intermetallic Pd3CuZn(001) surface (space group Cmcm) (8.1 Å thin film) was studied in r²SCAN+SOC, where its E_vac − EF equals 4.85 eV.
Experiment gives undoped Ta2O5 (phase not stated) a band gap of 4.0 eV. Ge replacing O (Ge_O) (site 1 of 3) in Ta2O5 (tantalum pentoxide) (space group Cmmm) (1 in every 20 substituted) was studied in r²SCAN, where its computed largest gap near EF equals 1.811 eV and its computed energy separation between the highest filled and lowest empty states equals 0.000 eV.
A thin film exposing the (0001) face of intermetallic Ca2Mg4Zn (≈15-Å-thick layer with the outermost Mg substituted by Li, indices in the ordered crystal's lattice basis) was studied in MS0, where its E_vac − EF equals 3.37 eV.
Within r²SCAN, Sb replacing Ca (Sb_Ca) (site 2 of 3) in strontium calcium hafnium oxide SrCa3Hf4O12 (space group Pm) (1 in every 6 substituted) is found to have a ΔE_sub of 6.60 eV.